{"compound": "reaction Cu(hfac)(cod)* + H* → Cu(cod)* + Hhfac* on Al-terminated θ-CuAl2(001) precovered with 13.7 H per nm²", "system": "1.83 nm² cell, Hhfac: hexafluoroacetylacetone (enol), cod: 1,5-cyclooctadiene, hfac: hexafluoroacetylacetonate", "method": "rev-vdW-DF2", "remark": "this method missed its lab check on clean surfaces' barriers; the surface itself rearranges; the layer rearranges into a higher form than its reference, and a lower one may exist; an adsorbed state may be short-lived; it may split as it lands; may include a further rebuilding of the surface; only an estimate, as no saddle converged", "activation barrier from the separately adsorbed reactants [eV]": 2.00}